r2SCAN gives trigonal InSnY (space group P3m1, trigonal) a formation energy of -0.51 eV per atom.
PBEsol predicts that tetragonal CuPt<sub>2</sub>Ti (space group I4/mmm, tetragonal) has a formation energy of -0.76 eV per atom.
rev-vdW-DF2 gives Ba4TeSe3S4 (space group Cm) a formation energy of -1.47 eV per atom.
HSE06 predicts that tetragonal CuMg<sub>3</sub>Sc<sub>4</sub> (space group P4/mmm, tetragonal) (remark: doubtful: it includes the strain energy of another functional's geometry) has a formation energy of -0.10 eV per atom.
r2SCAN+SOC gives hexagonal BaMo<sub>3</sub>Te<sub>3</sub> (space group P6<sub>3</sub>/m, hexagonal) a formation energy of -0.72 eV per atom.
HSE06 gives tetragonal Co<sub>2</sub>Fe<sub>5</sub>Rh (space group I4/mmm, tetragonal) (remark: doubtful: it includes the strain energy of another functional's geometry) a formation energy of -0.34 eV per atom.
MACE-MPA-0 (machine-learned potential) gives orthorhombic Pd<sub>4</sub>Pt<sub>5</sub> (space group Immm, orthorhombic) a formation energy of -0.03 eV per atom.
PET-OMat-S (machine-learned potential) predicts that rhombohedral S<sub>2</sub>SeSn<sub>3</sub>Te<sub>3</sub> (space group R3, rhombohedral) (remark: doubtful: it includes the strain energy of another functional's geometry) has a formation energy of -0.16 eV per atom.